Calculated properties

ordered inverse spinel zinc orthostannate (P4122), selenium atom occupying an oxygen lattice site (Se_O), site 8d, coordination Zn ×3, Sn ×1, d_avg = 2.04 Å by HSE06 -> nearest-neighbour distance dNN of Se (neighbour: O), charge +4 1.79 Å, distance of the Se atom from the lattice site, charge +4 1.67 Å, nearest-neighbour distance dNN of Se (neighbour: O), charge +2 1.87 Å, distance of the Se atom from the lattice site, charge +2 0.63 Å, nearest-neighbour distance dNN of Se (neighbour: Zn), charge 0 2.34 Å, distance of the Se atom from the lattice site, charge 0 0.34 Å
ceria (cerium dioxide) (Fm-3m), selenium atom occupying an oxygen lattice site (Se_O) by HSE06 -> nearest-neighbour distance dNN of Se (neighbour: O), charge +6 1.73 Å, distance of the Se atom from the lattice site, charge +6 2.03 Å, nearest-neighbour distance dNN of Se (neighbour: Ce), charge 0 2.64 Å, distance of the Se atom from the lattice site, charge 0 0.00 Å